Simulation summary

HSE06 run on Ni₅Co(100) surface [Cmmm], 10.4 Å thick film (remark: doubtful: it includes the strain energy of another functional's geometry) finished: surface energy = 1.91 J/m2
HSE06 run on Sc7In [Fm-3m], Hf substituting for Sc (next to 2 In and 10 Sc), 1 in 28 finished: ΔE_sub = 0.28 eV
r²SCAN run on HgSnCs₂Br₆ [Fm-3m], In_Sn, 1 out of 4 (remark: doubtful: the k-mesh, or the interpolation on it, may be too coarse) finished: a-axis lattice constant = 11.35 angstrom
HSE06 run on ordered AlAs₀.₈Sb₀.₂ [Imm2], neutral Sb_Al (next to 4 As), 30-atom simulation cell finished: computed width of the largest electronic gap close to EF = 0.525 eV, computed HOMO-LUMO energy gap ΔEHL = 0.474 eV
PBEsol run on In₂B₂As₃Sb [Cm] finished: lowest q = 0 optical phonon frequency ν_opt (minus sign if imaginary) = 22.82 cm^-1
PBEsol run on TaW₂VS₈ [P3m1], neutral Vac_W (site 2 of 2), 36-atom simulation cell finished: electronic DOS in a window of about ±0.4 eV centered on the Fermi energy = 0.346 states/eV per atom, spin polarisation in the vicinity of the Fermi level = -12.21 %, max. atomic spin moment ms = 1.067 μB
HSE06 run on In₈AgCu₃Au₂ [P1] (remark: doubtful: it includes the strain energy of another functional's geometry) finished: E_f = -0.11 eV/atom
HSE03 run on Cu₃Ag(110) surface [P4/mmm], 11.4 Å thick film (remark: doubtful) finished: electronic DOS in a window of about ±0.2 eV centered on the Fermi energy = 0.275 states/eV per atom
MACE-MPA-0 (machine-learned potential) run on TaLuO₄ [I4₁/a] finished: E_f = -3.45 eV/atom
PBEsol run on Al₃Nb₂Hf₄C₃ [C2/c] finished: electronic DOS in a window of about ±0.4 eV centered on the Fermi energy = 0.348 states/eV per atom
r²SCAN+D3(BJ) run on MoTi₄Zr₂N₇ [P-1] finished: electronic DOS in a window of about ±0.4 eV centered on the Fermi energy = 0.427 states/eV per atom
PBEsol run on Sc3Te2Se2 [C2/m] finished: average volume per atom = 24.2 Å3/atom